First-principles data

Task: estimate the MACE-MPA-0 (machine-learned potential) result for Cs2LiIrO6 in Fm-3m.
Answer: enthalpy of formation -1.16 eV per atom